First-principles data

| Compound | Symmetry | System | Method | Result |
|---|---|---|---|---|
| SrAg2O2 | I41/amd | - | HSE | calculated smallest direct band-gap energy Eg,dir 2.67 eV; bandgap calculated with spin–orbit coupling (SOC) 2.64 eV |
| PtSn2 | Pa-3 | spin polarization neglected | r2SCAN+rVV10 | ΔEf -0.36 eV per atom |
| LiYZrON2 | Imm2 | - | HSE | calculated smallest direct band-gap energy Eg,dir 2.87 eV; bandgap calculated with spin–orbit coupling (SOC) 2.79 eV |
| NiIr2O5 | Cm | - | r2SCAN+U | cell volume per atom 10.5 A^3/atom |
| Al5C3N | P63mc | - | r²SCAN | ΔEf -0.48 eV per atom |
| (BF3)(PF3) | P21 | - | r2SCAN+rVV10 | ΔEf -2.76 eV per atom |
| Ni3WO6 | R3 | - | r2SCAN+U | magnetic moment 0.00 μB/atom |
| LaMn3AlN4 | P-1 | - | r²SCAN | magnetic moment 0.00 μB/atom |